compound & symmetry & case & experiment & method & remark & E_form [eV per atom] \\
\hline
ordered Ge0.25Si0.75O2 & C2, No. 5 & - & - & SevenNet-0 (machine-learned potential) & - & -2.54 \\
NbSeTe & P3m1, No. 156 & - & - & DFT-LDA & doubtful: it includes the strain energy of another functional's geometry & -0.65 \\
rock salt ZnO & Fm-3m, No. 225 & - & ZnO (hexagonal, P63mc): formation enthalpy -350.5 kJ/mol (298 K) & rSCAN & doubtful: it includes the strain energy of another functional's geometry & -1.55 \\
Cu7Al & P2/m, No. 10 & - & - & DFT (PBE) & - & -0.06 \\
matlockite-type BaFBr & - & - & - & DFT (r2SCAN) & - & -3.52 \\
Ba2Zr2Pd3O8 & I4/mmm, No. 139 & - & - & DFT-LDA & doubtful: it includes the strain energy of another functional's geometry & -2.02 \\
BaPbZr2O6 & P4/mmm, No. 123 & - & - & DFT (PBE) & - & -2.83 \\
AgCuSn2 & P3m1, No. 156 & - & - & DFT (r2SCAN) & doubtful: it includes the strain energy of another functional's geometry & 0.06 \\
LiCuCl2 & P4/mmm, No. 123 & - & - & optB88-vdW & - & -1.27 \\
Cd3AsSb & Pm-3m, No. 221 & - & - & SevenNet-0 (machine-learned potential) & - & 0.22 \\
MoReS4 & - & isolated sheet & - & DFT (r2SCAN) & doubtful: it includes the strain energy of another functional's geometry & -0.68 \\
V2SbAsS6 & Cm & - & - & PBE+D3(BJ) & - & -0.48 \\
ordered PtS0.5Se0.5 & P-6m2, No. 187 & - & - & MACE-MPA-0 (machine-learned potential) & - & 0.07 \\
Mn5CoPd10Sn4 & R-3m & - & - & DFT (PBE) & - & -0.30 \\
ZrSSe & - & isolated sheet & - & DFT (r2SCAN) & - & -1.68 \\
Ag6CTe & P-6m2, No. 187 & - & - & PET-OMat-S (machine-learned potential) & - & 0.67 \\